B interstitial at the coincidence-site interface between θ-CuAl2(001) (Al-terminated) and WC-type TaN(0001) (N-terminated), 1 solute per 1.08 nm², 3:15 surface unit cell match, twist angle 15°, TaN strain 0.1% and -3.7% | r2SCAN (remark: not checked against measurements; an idealized interface, with no sites tried inside the TaN; may depend strongly on the coverage; the conductor would break within itself first; the fracture surfaces are metastable) | fracture-surface segregation energy of an interstitial solute relative to bulk CuAl2, solute on the CuAl2 side (negative if bound) -0.91 eV